r2SCAN predicts that OsRu (Pmma, no. 51) has a r2SCAN electron-phonon resistivity at room temperature in the lowest-resistivity direction of 6.90 μΩ-cm, a resistivity ratio of the least conductive to the most conductive direction at the r2SCAN level of 1.21, an electrical resistivity due to phonon scattering at 77 K, calculated with Ziman's formula and the r2SCAN functional of 0.88 μΩ-cm, a r2SCAN phonon-limited TCR at room temperature of 0.377 % per K, a τ_Drude (300 K, r2SCAN) of 10.6 fs and a ħω_p (r²SCAN) of 7.84 eV. r2SCAN gives Ti3Ru2OsP3 (Amm2) a r2SCAN electron-phonon resistivity at room temperature in the lowest-resistivity direction of 125.48 μΩ-cm, a resistivity ratio of the least conductive to the most conductive direction at the r2SCAN level of 4.84, an electrical resistivity due to phonon scattering at 77 K, calculated with Ziman's formula and the r2SCAN functional of 46.56 μΩ-cm, a r2SCAN phonon-limited TCR at room temperature of 0.358 % per K, a τ_Drude (300 K, r2SCAN) of 2.7 fs and a ħω_p (r²SCAN) of 2.66 eV.